When the (Be_Al + Sc_Al) complex in wurtzite AlN (P63mc) (charge 0, spin 1/2, about C1 symmetry, nucleus: Al with 4 N at 1.87 to 1.90 Å, 1.88 Å from the atom with the most spin, the higher in isotropic coupling's size of 2 such) is calculated with hybrid DFT (HSE06), the quadrupole coupling constant C_Q(²⁷Al) is 5.00 MHz, the η_EFG is 0.28, the net unpaired spin inside the atomic Voronoi polyhedron is -0.002 electrons, the s-orbital spin population in the atom's PAW sphere is -0.003 electrons, the p-orbital spin population in the atom's PAW sphere is -0.005 electrons and the integrated d spin density inside the atomic PAW sphere is 0.004 electrons.

When N on O's site next to Si on Al's site in α-Al2O3 (R-3c) (charge -1, spin 1/2, about C1 symmetry, nucleus: Al with 5 O at 1.87 to 2.01 Å and 1 N at 1.92 Å, 3.25 Å from the atom with the most spin) is calculated with r²SCAN on HSE06 geometries (remark: this charge is never the stable one), the quadrupole coupling constant C_Q(²⁷Al) is -7.14 MHz and the net unpaired spin inside the atomic Voronoi polyhedron is 0.005 electrons.

When Al on Hf's site next to Al on Zr's site in HfZrO4 (Pc) (polar orthorhombic phase, Hf and Zr in alternate (001) planes, charge -1, spin 1/2, about C1 symmetry, nucleus: Al with 6 O at 1.85 to 1.99 Å, part of the defect, 1.99 Å from the atom with the most spin) is calculated with r²SCAN on HSE06 geometries (remark: this charge is never the stable one), the quadrupole coupling constant C_Q(²⁷Al) is -5.36 MHz and the net unpaired spin inside the atomic Voronoi polyhedron is -0.009 electrons.

When Al on Y's site next to Al on Y's site in cubic Y2O3 (Ia-3) (charge -1, spin 1/2, on the Y site with 6 O at a mean 2.28 Å and the Y site with 6 O at a mean 2.28 Å, about C1 symmetry, nucleus: Al with 4 O at 1.81 to 1.89 Å, part of the defect, 6.27 Å from the atom with the most spin) is calculated with hybrid DFT (HSE06), the quadrupole coupling constant C_Q(²⁷Al) is -6.21 MHz, the η_EFG is 0.32 and the net unpaired spin inside the atomic Voronoi polyhedron is 0.000 electrons.

When the (Al_Ga + Zn_Ga) complex in beta-Ga2O3 (charge +1, spin 1, on the Ga site with 4 O at a mean 1.84 Å and the Ga site with 6 O at a mean 2.00 Å, about C1 symmetry, nucleus: Al with 6 O at 1.87 to 1.99 Å, part of the defect, 1.97 Å from the atom with the most spin) is calculated with DD-PBE0 on HSE06 geometries, the quadrupole coupling constant C_Q(²⁷Al) is 3.09 MHz and the net unpaired spin inside the atomic Voronoi polyhedron is -0.006 electrons.